Calculated properties

| Formula | Space group | Case | Method | Remark | Binding energy E_b (positive values indicate an attractive interaction) [eV] |
|---|---|---|---|---|---|
| Mo | Im-3m | Mn-H pair (Mn on Mo's site and interstitial H), 108-site supercell, 1.75 Å apart, sharing 2 host neighbours, H beside 3 Mo | RPBE on rescaled r2SCAN geometries | not checked against measurements; the functionals find different magnetic states | 0.264 |
| Ru | P63/mmc | Mn-Mn pair (Mn on Ru's site), 96-site supercell, 5.05 Å apart, on lattice sites 5.06 Å apart, sharing 1 host neighbour, antiparallel moments | r2SCAN | this method missed its lab check on indium's pairs in Cu and Ag; the functionals find different magnetic states; this functional magnetizes the host in some of these cells, perhaps spuriously | 0.053 |